First-principles data

V_O + N near the interface of a-HfO2 on a-InGa3Zn2O8, 0.7 Å into the amorphous InGa3Zn2O8 from interface 1 | HISS (remark: one site in one model; not checked against measurements) | energy required to remove the N atom to a free neutral atom at fixed defect charge 0 3.58 eV | energy gain on capture of a free N atom (positive if bound), Fermi level at the a-InGa3Zn2O8 conduction band minimum 4.29 eV